Computed values

## alpha-magnesium dichloride
DFT (r2SCAN) results
electron density-of-states effective mass: 0.39 mₑ
minimum directional electron effective mass: 0.36 mₑ
effective electron mass m_n* in the direction of largest mass: 0.45 mₑ
splitting between the lowest and next conduction bands at the conduction band minimum: 1.35 eV
hole density-of-states effective mass (r2SCAN): 3.04 mₑ
hole effective mass in the lightest direction: 0.67 mₑ

## NaSrP [P-62m]
DFT (r2SCAN) results
electron density-of-states effective mass: 0.416 mₑ
minimum directional electron effective mass: 0.163 mₑ
effective electron mass m_n* in the direction of largest mass: 0.801 mₑ
splitting between the lowest and next conduction bands at the conduction band minimum: 0.20 eV
hole density-of-states effective mass: 0.765 mₑ
hole effective mass in the lightest direction: 0.23 mₑ

## orthorhombic BrIN2Zr2 [Pmm2]
r2SCAN+D4 results
electron density-of-states effective mass: 1.31 mₑ
smallest splitting between the lowest and next conduction bands near the conduction band minimum: 1.45 eV
minimum directional electron effective mass: 0.32 mₑ
splitting between the lowest and next conduction bands at the conduction band minimum: 1.56 eV
hole density-of-states effective mass: 2.69 mₑ
minimum energy spacing between the highest and second-highest valence bands near the band edge: 0.24 eV

## monoclinic AgCl5Cs2Ge [Cm]
DFT (r2SCAN) results
electron density-of-states effective mass: 0.61 mₑ
minimum directional electron effective mass: 0.38 mₑ
effective electron mass m_n* in the direction of largest mass: 4.16 mₑ
splitting between the lowest and next conduction bands at the conduction band minimum: 0.82 eV
hole density-of-states effective mass: 0.52 mₑ
hole effective mass in the lightest direction: 0.24 mₑ

## rhombohedral Ga2MgS2Te2 [R-3m]
r2SCAN+rVV10 results
electron density-of-states effective mass: 1.38 mₑ
minimum directional electron effective mass: 0.27 mₑ
effective electron mass m_n* in the direction of largest mass: 0.76 mₑ
splitting between the lowest and next conduction bands at the conduction band minimum: 0.70 eV
hole density-of-states effective mass: 1.41 mₑ
hole effective mass in the lightest direction: 0.54 mₑ

## vacancy-ordered double perovskite cesium hexabromohafnate [Fm-3m]
r2SCAN+rVV10 results
electron density-of-states effective mass: 6.80 mₑ
minimum directional electron effective mass: 1.77 mₑ
effective electron mass m_n* in the direction of largest mass: 1.77 mₑ
splitting between the lowest and next conduction bands at the conduction band minimum: 0.57 eV
hole density-of-states effective mass: 6.31 mₑ
hole effective mass in the lightest direction: 1.67 mₑ

## rhombohedral Pb4Sr3Te7 [R3]
r2SCAN+rVV10 results
electron density-of-states effective mass: 1.20 mₑ
minimum directional electron effective mass: 0.29 mₑ
effective electron mass m_n* in the direction of largest mass: 0.48 mₑ
splitting between the lowest and next conduction bands at the conduction band minimum: 0.32 eV
hole density-of-states effective mass: 2.58 mₑ
hole effective mass in the lightest direction: 0.58 mₑ

## tetragonal MnBr2 (manganese dibromide) [I-42d]
r2SCAN+U+rVV10 results
electron density-of-states effective mass: 0.46 mₑ
smallest splitting between the lowest and next conduction bands near the conduction band minimum: 0.28 eV
minimum directional electron effective mass: 0.47 mₑ
effective electron mass m_n* in the direction of largest mass: 0.51 mₑ
splitting between the lowest and next conduction bands at the conduction band minimum: 0.36 eV
hole density-of-states effective mass: 11.01 mₑ

## half-Heusler RhSbTi [F-43m]
DFT (r2SCAN) results
electron density-of-states effective mass: 1.55 mₑ
minimum directional electron effective mass: 0.72 mₑ
effective electron mass m_n* in the direction of largest mass: 0.72 mₑ
splitting between the lowest and next conduction bands at the conduction band minimum: 0.24 eV
hole density-of-states effective mass: 3.05 mₑ
hole effective mass in the lightest direction: 0.94 mₑ

## orthorhombic CdCsLaTe3 [Cmcm]
r2SCAN+rVV10 results
electron density-of-states effective mass: 1.01 mₑ
minimum directional electron effective mass: 0.36 mₑ
effective electron mass m_n* in the direction of largest mass: 1.84 mₑ
splitting between the lowest and next conduction bands at the conduction band minimum: 0.21 eV
hole density-of-states effective mass: 1.07 mₑ
hole effective mass in the lightest direction: 0.30 mₑ

## double perovskite AgAsCl6Cs2 [Fm-3m]
DFT (r2SCAN) results
electron density-of-states effective mass: 0.89 mₑ
minimum directional electron effective mass: 0.36 mₑ
effective electron mass m_n* in the direction of largest mass: 0.36 mₑ
splitting between the lowest and next conduction bands at the conduction band minimum: 2.20 eV
hole density-of-states effective mass: 1.19 mₑ
hole effective mass in the lightest direction: 0.45 mₑ

## delafossite AgFeO2 [R-3m]
DFT (r2SCAN) results
electron density-of-states effective mass: 2.19 mₑ
minimum directional electron effective mass: 0.64 mₑ
effective electron mass m_n* in the direction of largest mass: 4.87 mₑ
splitting between the lowest and next conduction bands at the conduction band minimum: 0.39 eV
hole density-of-states effective mass: 5.19 mₑ
hole effective mass in the lightest direction: 1.67 mₑ

## orthorhombic ClIIn2O2 [Pmm2]
r2SCAN+rVV10 results
electron density-of-states effective mass: 0.29 mₑ
minimum directional electron effective mass: 0.25 mₑ
effective electron mass m_n* in the direction of largest mass: 0.32 mₑ
splitting between the lowest and next conduction bands at the conduction band minimum: 2.52 eV
hole density-of-states effective mass: 2.74 mₑ
hole effective mass in the lightest direction: 0.19 mₑ

## TaNbSe2Cl2 [Pmn21]
DFT (r2SCAN) results
electron density-of-states effective mass: 1.99 mₑ
minimum directional electron effective mass: 0.70 mₑ
effective electron mass m_n* in the direction of largest mass: 0.74 mₑ
splitting between the lowest and next conduction bands at the conduction band minimum: 0.10 eV
hole density-of-states effective mass: 1.22 mₑ
hole effective mass in the lightest direction: 0.54 mₑ

## monoclinic TlNbO3 (thallium metaniobate) [C2/c]
DFT (r2SCAN) results
electron density-of-states effective mass: 0.89 mₑ
minimum directional electron effective mass: 0.71 mₑ
effective electron mass m_n* in the direction of largest mass: 0.90 mₑ
splitting between the lowest and next conduction bands at the conduction band minimum: 0.78 eV
hole density-of-states effective mass: 3.14 mₑ
hole effective mass in the lightest direction: 1.29 mₑ

## SbSeI [Pnma]
DFT (r2SCAN) results
electron density-of-states effective mass: 0.98 mₑ
minimum directional electron effective mass: 0.21 mₑ
effective electron mass m_n* in the direction of largest mass: 0.84 mₑ
splitting between the lowest and next conduction bands at the conduction band minimum: 0.16 eV
hole density-of-states effective mass: 2.97 mₑ
hole effective mass in the lightest direction: 0.77 mₑ